First-principles data

rev-vdW-DF2 gives SnPbBr4 (P2/m) a mean distance from the Br site to its 3 nearest neighbours of 3.037 Å.